MnFe₃ in P4/mmm was studied in PW91, where its magnetization M equals 1.85 μ_B/atom.